First-principles data

| formula | space group | method | mean distance from the N site to its 4 nearest neighbours [Å] |
|---|---|---|---|
| In4P2NSb | Cm | r2SCAN | 2.250 |
| GaIn$_2$N$_3$ | Cm | PBEsol | 2.092 |
| In$_5$P$_2$AsN$_2$ | Cm | r2SCAN | 2.224 |
| Al$_2$Ga$_3$N$_2$Sb$_3$ | Cm | PBEsol | 2.000 |
| AlIn$_7$N$_7$As | Pm | r2SCAN | 2.161 |
| InAl3NAs3 | Cm | PBE | 2.255 |
| Ga4AlNSb4 | Cm | PBE | 2.138 |
| In4Ga2N3As3 | Cm | PBE | 2.221 |